Calculated properties

| crystal | symmetry | functional | result |
|---|---|---|---|
| ZrZnCs2Se4 | Fddd | r²SCAN+rVV10 | density 4.36 g/cm³; decomposition energy (negative if stable) 36 meV/atom; energy of cohesion 3.90 eV atom⁻¹ |
| PaGdO4 | Pmmn | DFT (r2SCAN) | largest atomic magnetic moment 6.88 μ_B; magnetization 0.00 T; energy advantage of parallel spin alignment over the best alternative arrangement -2 meV per magnetic atom |